HISS run on HfZrO4 (Pc), Al on Zr's site next to interstitial H, net spin 0 μB at charge 0 and 1 μB at charge -1 (remark: one charge is never the lowest (negative U); such values missed their lab check) finished: relaxation energy in charge state 0, from the equilibrium geometry of charge state -1 = 1.11 eV, Huang–Rhys S of the final charge state 0 after a vertical transition at the geometry of charge state -1 = 23, ħΩ (charge 0, 0/-1 configuration coordinate) = 42 meV, ħΩ (charge -1, 0/-1 configuration coordinate) = 40 meV
HISS run on α-gallium nitride, B–Ca complex (B_Ga–Ca_Ga), spin state with total moment 1 μB for defect charge 0 and 0 μB for defect charge -1 (remark: such values missed their lab check) finished: relaxation energy in charge state 0, from the equilibrium geometry of charge state -1 = 0.82 eV, Huang–Rhys S of the final charge state 0 after a vertical transition at the geometry of charge state -1 = 21, ħΩ (charge 0, 0/-1 configuration coordinate) = 34 meV, relaxation energy in charge state -1, from the equilibrium geometry of charge state 0 = 0.83 eV, Huang–Rhys S of the final charge state -1 after a vertical transition at the geometry of charge state 0 = 21, ħΩ (charge -1, 0/-1 configuration coordinate) = 35 meV
r²SCAN run on sapphire (alumina), C incorporated on the O sublattice (C_O), total magnetic moment 0 μB for q = +6 and 1 μB for q = +5, metastable configuration at q = +6 (remark: it has rearranged away from the named sites; one charge is never the lowest (negative U); the same atoms are lower as another defect; an unsure charge correction; such values missed their lab check) finished: relaxation energy in charge state +6, from the equilibrium geometry of charge state +5 = 2.02 eV, Huang–Rhys S of the final charge state +6 after a vertical transition at the geometry of charge state +5 = 29, ħΩ (charge +6, +6/+5 configuration coordinate) = 64 meV, relaxation energy in charge state +5, from the equilibrium geometry of charge state +6 = 2.45 eV, Huang–Rhys S of the final charge state +5 after a vertical transition at the geometry of charge state +6 = 32, ħΩ (charge +5, +6/+5 configuration coordinate) = 72 meV
HSE run on diamond cubic Si (Fd-3m), Zn on Si's site next to interstitial Na, net spin 1 μB at charge 0 and 0 μB at charge -1 (remark: from an extrapolated curve; such values missed their lab check) finished: relaxation energy in charge state 0, from the equilibrium geometry of charge state -1 = 0.13 eV, Huang–Rhys S of the final charge state 0 after a vertical transition at the geometry of charge state -1 = 7.4
HISS run on hexagonal lanthanum oxide (P-3m1), Ti incorporated on the La sublattice (Ti_La), spin state with total moment 0 μB for defect charge +1 and 1 μB for defect charge 0 (remark: such values missed their lab check) finished: relaxation energy in charge state +1, from the equilibrium geometry of charge state 0 = 1.62 eV, Huang–Rhys S of the final charge state +1 after a vertical transition at the geometry of charge state 0 = 36, ħΩ (charge +1, +1/0 configuration coordinate) = 42 meV, relaxation energy in charge state 0, from the equilibrium geometry of charge state +1 = 1.62 eV, Huang–Rhys S of the final charge state 0 after a vertical transition at the geometry of charge state +1 = 40, ħΩ (charge 0, +1/0 configuration coordinate) = 37 meV
HSE run on β-silicon nitride (P6_3/m), Ti–vacancy complex (Ti_Si–V_N), N sublattice position coordinated by 3 Si atoms, mean separation 1.73 Å, total spin magnetization 0 μB (charge state +3), 1 μB (charge state +2), metastable state of the +3 defect (remark: one charge is never the lowest (negative U); such values missed their lab check) finished: relaxation energy in charge state +3, from the equilibrium geometry of charge state +2 = 1.37 eV, Huang–Rhys S of the final charge state +3 after a vertical transition at the geometry of charge state +2 = 42, ħΩ (charge +3, +3/+2 configuration coordinate) = 28 meV, relaxation energy in charge state +2, from the equilibrium geometry of charge state +3 = 1.07 eV, Huang–Rhys S of the final charge state +2 after a vertical transition at the geometry of charge state +3 = 25, ħΩ (charge +2, +3/+2 configuration coordinate) = 36 meV
HSE run on beta-gallium oxide (C2/m), Ti–vacancy complex (Ti_Ga–V_O), mean bond lengths 2.00 Å to the 6 O neighbours of the Ga site and 1.87 Å to the 3 Ga neighbours of the O site, net magnetization 1 μB at charge +2 and 0 μB at charge +1, metastable configuration of charge +2 (remark: one charge is never the lowest (negative U); the pair isn't bound at some charges; such values missed their lab check) finished: relaxation energy in charge state +2, from the equilibrium geometry of charge state +1 = 1.26 eV, Huang–Rhys S of the final charge state +2 after a vertical transition at the geometry of charge state +1 = 44, ħΩ (charge +2, +2/+1 configuration coordinate) = 24 meV, relaxation energy in charge state +1, from the equilibrium geometry of charge state +2 = 1.40 eV, Huang–Rhys S of the final charge state +1 after a vertical transition at the geometry of charge state +2 = 41, ħΩ (charge +1, +2/+1 configuration coordinate) = 30 meV
HISS run on hexagonal boron nitride, Mg incorporated on the B sublattice (Mg_B), spin state with total moment 1 μB for defect charge 0 and 0 μB for defect charge -1 (remark: it has rearranged away from the named sites; such values missed their lab check) finished: relaxation energy in charge state 0, from the equilibrium geometry of charge state -1 = 0.75 eV, Huang–Rhys S of the final charge state 0 after a vertical transition at the geometry of charge state -1 = 13, ħΩ (charge 0, 0/-1 configuration coordinate) = 52 meV, relaxation energy in charge state -1, from the equilibrium geometry of charge state 0 = 0.82 eV, Huang–Rhys S of the final charge state -1 after a vertical transition at the geometry of charge state 0 = 13, ħΩ (charge -1, 0/-1 configuration coordinate) = 56 meV
HSE run on ferroelectric orthorhombic hafnium oxide, In incorporated on the Hf sublattice (In_Hf), spin state with total moment 2 μB for defect charge +1 and 1 μB for defect charge 0 (remark: the same atoms are lower as another defect; from an extrapolated curve; such values missed their lab check) finished: relaxation energy in charge state +1, from the equilibrium geometry of charge state 0 = 1.01 eV, Huang–Rhys S of the final charge state +1 after a vertical transition at the geometry of charge state 0 = 31
HISS run on quartz (silica) (P3_221), C–vacancy complex (C_O–V_O), spin state with total moment 1 μB for defect charge -1 and 0 μB for defect charge -2 (remark: such values missed their lab check) finished: relaxation energy in charge state -1, from the equilibrium geometry of charge state -2 = 1.62 eV, Huang–Rhys S of the final charge state -1 after a vertical transition at the geometry of charge state -2 = 30, ħΩ (charge -1, -1/-2 configuration coordinate) = 46 meV, relaxation energy in charge state -2, from the equilibrium geometry of charge state -1 = 1.61 eV, Huang–Rhys S of the final charge state -2 after a vertical transition at the geometry of charge state -1 = 29, ħΩ (charge -2, -1/-2 configuration coordinate) = 48 meV
HSE run on bixbyite indium oxide (Ia-3), C incorporated on the O sublattice (C_O), spin state with total moment 0 μB for defect charge +6 and 1 μB for defect charge +5 (remark: it has rearranged away from the named sites; one charge is never the lowest (negative U); an unsure charge correction; such values missed their lab check) finished: relaxation energy in charge state +6, from the equilibrium geometry of charge state +5 = 0.60 eV, Huang–Rhys S of the final charge state +6 after a vertical transition at the geometry of charge state +5 = 21, ħΩ (charge +6, +6/+5 configuration coordinate) = 22 meV, ħΩ (charge +5, +6/+5 configuration coordinate) = 13 meV
HISS run on wurtzite aluminum nitride (P6_3mc), Sc–vacancy complex (Sc_Al–V_Al), total magnetic moment 1 μB for q = -2 and 0 μB for q = -3, metastable configuration at q = -2 (remark: such values missed their lab check) finished: relaxation energy in charge state -2, from the equilibrium geometry of charge state -3 = 0.91 eV, Huang–Rhys S of the final charge state -2 after a vertical transition at the geometry of charge state -3 = 16, ħΩ (charge -2, -2/-3 configuration coordinate) = 49 meV, relaxation energy in charge state -3, from the equilibrium geometry of charge state -2 = 0.94 eV, Huang–Rhys S of the final charge state -3 after a vertical transition at the geometry of charge state -2 = 16, ħΩ (charge -3, -2/-3 configuration coordinate) = 52 meV
HISS run on rutile (titanium dioxide), Al incorporated on the Ti sublattice (Al_Ti), spin state with total moment 2 μB for defect charge +1 and 1 μB for defect charge 0 (remark: depends on the cell's size; from an extrapolated curve; such values missed their lab check) finished: relaxation energy in charge state +1, from the equilibrium geometry of charge state 0 = 1.53 eV, Huang–Rhys S of the final charge state +1 after a vertical transition at the geometry of charge state 0 = 39
HSE run on carbon (Fd-3m), B in an interstitial position (B_i), spin state with total moment 1 μB for defect charge 0 and 0 μB for defect charge -1 (remark: the same atoms are lower as another defect; may be a broken-symmetry spin state; it has rearranged away from the named sites; such values missed their lab check) finished: relaxation energy in charge state 0, from the equilibrium geometry of charge state -1 = 0.37 eV, Huang–Rhys S of the final charge state 0 after a vertical transition at the geometry of charge state -1 = 7.4, ħΩ (charge 0, 0/-1 configuration coordinate) = 50 meV, relaxation energy in charge state -1, from the equilibrium geometry of charge state 0 = 0.46 eV, Huang–Rhys S of the final charge state -1 after a vertical transition at the geometry of charge state 0 = 7.0, ħΩ (charge -1, 0/-1 configuration coordinate) = 66 meV
HISS run on 4H-silicon carbide, O–Sc complex (O_C–Sc_Si), at the h site of C and the k site of Si, spin moment 0 μB in charge state +1 and 1 μB in charge state 0 (remark: such values missed their lab check) finished: relaxation energy in charge state +1, from the equilibrium geometry of charge state 0 = 1.24 eV, Huang–Rhys S of the final charge state +1 after a vertical transition at the geometry of charge state 0 = 26, ħΩ (charge +1, +1/0 configuration coordinate) = 45 meV, ħΩ (charge 0, +1/0 configuration coordinate) = 41 meV, emission FWHM at 0 K for hole capture in charge state 0 = 0.45 eV
DD-r2SCAN run on calcium fluoride (Fm-3m), Y incorporated on the Ca sublattice (Y_Ca), total magnetic moment 1 μB for q = 0 and 0 μB for q = -1, metastable configuration at q = -1 (remark: one charge is never the lowest (negative U); such values missed their lab check) finished: relaxation energy in charge state 0, from the equilibrium geometry of charge state -1 = 1.62 eV, Huang–Rhys S of the final charge state 0 after a vertical transition at the geometry of charge state -1 = 41, ħΩ (charge 0, 0/-1 configuration coordinate) = 33 meV, ħΩ (charge -1, 0/-1 configuration coordinate) = 38 meV, emission FWHM at 0 K for hole capture in charge state -1 = 0.64 eV
HSE run on cubic yttrium oxide, Bi incorporated on the Y sublattice (Bi_Y), 6-fold O-coordinated Y site, mean distance 2.28 Å, total magnetic moment 1 μB for q = -3 and 0 μB for q = -4 (remark: one charge is never the lowest (negative U); it has rearranged away from the named sites; the same atoms are lower as another defect; such values missed their lab check) finished: relaxation energy in charge state -3, from the equilibrium geometry of charge state -4 = 1.01 eV, Huang–Rhys S of the final charge state -3 after a vertical transition at the geometry of charge state -4 = 35, ħΩ (charge -3, -3/-4 configuration coordinate) = 23 meV, relaxation energy in charge state -4, from the equilibrium geometry of charge state -3 = 1.10 eV, Huang–Rhys S of the final charge state -4 after a vertical transition at the geometry of charge state -3 = 38, ħΩ (charge -4, -3/-4 configuration coordinate) = 24 meV
r²SCAN run on zinc-blende InP (F-43m), Ta on In's site, net spin 1 μB at charge +1 and 2 μB at charge 0 (remark: such values missed their lab check) finished: relaxation energy in charge state +1, from the equilibrium geometry of charge state 0 = 0.11 eV, Huang–Rhys S of the final charge state +1 after a vertical transition at the geometry of charge state 0 = 5.0, ħΩ (charge +1, +1/0 configuration coordinate) = 19 meV, relaxation energy in charge state 0, from the equilibrium geometry of charge state +1 = 0.11 eV, Huang–Rhys S of the final charge state 0 after a vertical transition at the geometry of charge state +1 = 4.9, ħΩ (charge 0, +1/0 configuration coordinate) = 20 meV
HISS run on monoclinic ZrO2 (P21/c), Ni on Zr's site, net spin 2 μB at charge +2 and 1 μB at charge +1, in a metastable form at charge +2 (remark: the same atoms are lower as another defect; a lower electronic state was found; such values missed their lab check) finished: relaxation energy in charge state +2, from the equilibrium geometry of charge state +1 = 1.13 eV, Huang–Rhys S of the final charge state +2 after a vertical transition at the geometry of charge state +1 = 28, ħΩ (charge +2, +2/+1 configuration coordinate) = 35 meV, relaxation energy in charge state +1, from the equilibrium geometry of charge state +2 = 1.44 eV, Huang–Rhys S of the final charge state +1 after a vertical transition at the geometry of charge state +2 = 35, ħΩ (charge +1, +2/+1 configuration coordinate) = 37 meV
HSE run on zinc-blende CdTe (F-43m), Tc on Cd's site, net spin 4 μB at charge +1 and 5 μB at charge 0 (remark: the spin is unsure; from an extrapolated curve; such values missed their lab check) finished: relaxation energy in charge state +1, from the equilibrium geometry of charge state 0 = 0.23 eV, Huang–Rhys S of the final charge state +1 after a vertical transition at the geometry of charge state 0 = 30
HSE run on rutile tin dioxide (P4_2/mnm), Pt incorporated on the Sn sublattice (Pt_Sn), spin state with total moment 1 μB for defect charge +1 and 0 μB for defect charge 0 (remark: such values missed their lab check) finished: relaxation energy in charge state +1, from the equilibrium geometry of charge state 0 = 0.68 eV, Huang–Rhys S of the final charge state +1 after a vertical transition at the geometry of charge state 0 = 12, ħΩ (charge +1, +1/0 configuration coordinate) = 48 meV, relaxation energy in charge state 0, from the equilibrium geometry of charge state +1 = 0.74 eV, Huang–Rhys S of the final charge state 0 after a vertical transition at the geometry of charge state +1 = 12, ħΩ (charge 0, +1/0 configuration coordinate) = 52 meV
HSE run on zinc-blende GaAs (F-43m), Zn on Ga's site next to a vacancy of As, net spin 1 μB at charge +1 and 0 μB at charge 0, in a metastable form at charge 0 (remark: one charge is never the lowest (negative U); such values missed their lab check) finished: relaxation energy in charge state 0, from the equilibrium geometry of charge state +1 = 0.74 eV
r²SCAN run on rhombohedral lanthanum aluminate (R-3c), Fe incorporated on the Al sublattice (Fe_Al), spin state with total moment 5 μB for defect charge 0 and 4 μB for defect charge -1 (remark: such values missed their lab check) finished: relaxation energy in charge state 0, from the equilibrium geometry of charge state -1 = 0.90 eV, Huang–Rhys S of the final charge state 0 after a vertical transition at the geometry of charge state -1 = 21, ħΩ (charge 0, 0/-1 configuration coordinate) = 35 meV, relaxation energy in charge state -1, from the equilibrium geometry of charge state 0 = 0.87 eV, Huang–Rhys S of the final charge state -1 after a vertical transition at the geometry of charge state 0 = 20, ħΩ (charge -1, 0/-1 configuration coordinate) = 34 meV